## α-cristobalite SiO2(101) with 4.9 single silanols per nm², reaction O-AlMe(OH)* + H2O → O-Al(OH)2* + CH4 (co-reactant's ligand exchange; following O-H* + AlMe3 → O-AlMe2* + CH4 and then O-AlMe2* + H2O → O-AlMe(OH)* + CH4; the grafted Al is bonded to one O and one OH of the surface), 1.63 nm² cell
HSE06-D3(BJ)//r²SCAN+rVV10 with a CCSD(T) cluster correction results
remark: r2SCAN+rVV10 missed its lab check on barriers
E_act (adsorbed reactants → TS): 1.54 eV
ETS relative to the separated reactants: 0.51 eV
reverse energy barrier from the product state before desorption: 2.06 eV